Simulation summary

Task: estimate the r2SCAN meta-GGA result for cubic BaNbS3 [Pm-3m, #221] (+1.5% biaxial strain in the (001) plane, other dimensions held).
Answer: density of states within about 0.2 eV of the Fermi energy 0.292 states/eV per atom, strain energy 6.459 meV/atom and avg. in-plane stress (+ = tension) 2.883 GPa

Task: estimate the HSE06 hybrid DFT result for triclinic MgCdZnSe2S [P1, #1] (P1 order with 50% unlike pairs).
Answer: energy relative to the C2 ordering -0.082 meV/atom